First-principles data

| formula | space group | system | functional | remark | result |
|---|---|---|---|---|---|
| NbS | P-6m2 | face: (0 0 1) | r2SCAN meta-GGA | with most of the surface rearranged | share of the equilibrium shape on {0001} 14 % |
| Ba24Ca24Mg23Si3P46 | Cm | - | LAK | - | volume 27 Å³ per atom |
| Hf7WC8 | Fm-3m | - | r2SCAN meta-GGA | - | density 13.09 g/cm³; energy above competing phases 24 meV/atom; cohesive energy 8.04 eV/atom; states at Fermi level 0.20 per eV per atom |
| Zr3FeSb3(130) | Cmc21 | - | r2SCAN meta-GGA | - | surface energy 0.9 J/m² |
| Zr2Nb3AlGeSi2 | Pnma | - | r2SCAN meta-GGA | - | volume 17 Å³ per atom |
| GeSi4C5(11-20) | P63mc | - | r²SCAN+rVV10 | - | surface energy 2.9 J/m² |
| Ni2Cu2Zn3Sn | I-42d | - | HSE06 hybrid DFT | - | computed band gap 0.0 eV |
| Ta4Ru2Rh7Pt7 | P4/mmm | - | r2SCAN meta-GGA | - | bulk modulus 287 GPa |
| Zn4PSeSCl | Pc | - | HSE06 hybrid DFT | - | energy of formation -0.8 eV per atom |
| AlW3N6 | P63/mcm | - | a learned potential, on a structure that the potential relaxed and DFT didn't | - | volume by a learned potential, on a structure that it relaxed and DFT didn't 10.81 Å³ per atom; formation energy by a learned potential, on a structure that it relaxed and DFT didn't -0.296 eV per atom; energy above rivals by a learned potential, on a structure that it relaxed and DFT didn't 313 meV per atom |
| Mo3OsPt2 | P4/mmm | - | r2SCAN meta-GGA | - | density 15.96 g/cm³; energy above competing phases 65 meV/atom; cohesive energy 6.24 eV/atom; states at Fermi level 0.54 per eV per atom |
| Cd4ZnO5 | I4/m | - | r²SCAN+rVV10 | - | net moment 0.0 μB per atom |